Simulation summary

Ta-Sn compound TaSn₂ in #180; DFT (r2SCAN); N(E) within ~0.2 eV of EF: 0.477 states/eV per atom